DFT results

## Sb-doped MgZnO2 (Pmc2₁), 6.25% Sb_Mg, 1.3×10²¹ cm⁻³, ordered alloy, periodic array of neutral dopants, at the undoped r2SCAN lattice, site symmetry m
r2SCAN meta-GGA results
remark: not checked against measurements; another form is close in energy, and other methods may prefer it
SOC correction to EF − EC in a rigid-band model of the pristine host at equal electron density: 0.000 eV

## O-doped cubic BN (F-43m) with 6.25% of the N sites substituted (5.3×10²¹ cm⁻³), periodically repeated neutral dopants, lattice constants fixed at the undoped r2SCAN values
r2SCAN meta-GGA results
remark: not checked against measurements
SOC correction to EF − EC in a rigid-band model of the pristine host at equal electron density: 0.000 eV